BaSrZn₄AlSn₃ (I2₁2₁2₁, #24) by DFT (r2SCAN) → Sr–neighbour distance averaged over the 16 closest atoms 3.579 Å